Simulation summary

Q: What does RPBE//r2SCAN+rVV10 give for the reaction S(g) → S(surface) on initially bare Al(110), after adsorbing 17.8 S per nm² (0.90 nm² cell) (remark: r2SCAN+rVV10 missed its lab check; a rebuilt layer, which a real surface needn't reach)?
A: The coverage-averaged reaction energy, 0 → this coverage is -4.41 eV.

Task: estimate the RPBE//r2SCAN+rVV10 result for the reaction H(surface) + HCl(g) → Cl(surface) + H2(g) on Si(111):H, one H on each top Si atom, after substituting Cl for 2.6 H per nm² (lateral cell area of 1.15 nm²) (remark: r2SCAN+rVV10 missed its lab check on metals).
Answer: coverage-averaged reaction energy, 0 → this coverage -0.64 eV and mean ΔE_rxn from 0.9 nm⁻² up to this coverage -0.63 eV

Task: estimate the r2SCAN+rVV10 result for the reaction O(surface) + F2(g) → 2 F(surface) + 1/2 O2(g) on initially clean monoclinic HfO2(-111) with 3.1 O per nm² each replaced by 2 F (lateral cell area of 1.31 nm²) (remark: not checked against measurements).
Answer: coverage-averaged reaction energy, 0 → this coverage -5.53 eV

Q: What does r2SCAN+rVV10 give for the reaction OH(surface) + 1/2 F2(g) → F(surface) + 1/2 O2(g) + 1/2 H2(g) on Si0.5Ge0.5(100), with OH on each dimer's Si and H on its Ge, on alternate sides of the row, after replacing 2.4 OH per nm² by F (lateral cell area of 1.23 nm²) (remark: this method missed its lab check on metals; one random arrangement of the alloy)?
A: The coverage-averaged reaction energy, 0 → this coverage is -0.73 eV.